TaNbTe8 (P422, #89) by PBEsol -> shear modulus (Hill average) 21.32 GPa, Young's modulus (Hill average) 54.18 GPa, Poisson's ratio (Hill average) 0.271, longitudinal speed of sound in a polycrystal 3.005 km/s, transverse speed of sound in a polycrystal 1.685 km/s, elastic Debye temperature 182.5 K
CaBrCl (P2/m), (110) surface, 3.5 Å film by LDA -> computed band gap 4.2 eV
RuNi (P4/mmm, #123) by SevenNet-0 (machine-learned potential) -> volume 13 Å³/atom
Y2Sc3N5 (Immm) by PBEsol -> shear modulus (Hill average) 143.6 GPa, Young's modulus (Hill average) 344.8 GPa
Bi2O2Te (I4/mmm, #139), (101)-oriented surface, 7.7 Å thin film by r2SCAN -> ionization energy 4.4 eV
Ti6AlSiC4 (P-6m2, #187), V_C⁰ defect (site 2 of 2), vs. pure elements, 48 atoms/cell by PBEsol -> defect formation energy 2.4 eV
TaTiC2 (P4/mmm, #123), (110)-oriented surface, 6.6 Å thin film by PBEsol -> work function 3.7 eV
KAgAlF5 (Pmmm, #47) by PBE+D3(BJ) -> volume 15 Å³/atom